Computed values

Fe3Ir, (100) film, about 8 Å thick ({0001} on the underlying hexagonal axes), with Ru for the outermost Fe by hybrid DFT (HSE06) => calculated band gap 0.00 eV
Hf₂TiSiO₈ in I4̄m2, #119, bismuth at the titanium position (BiTi), 1 out of 4 by DFT-PBEsol => total spin moment ms of the cell 1 Bohr magnetons, largest local magnetic moment (spin contribution) 0.296 Bohr magnetons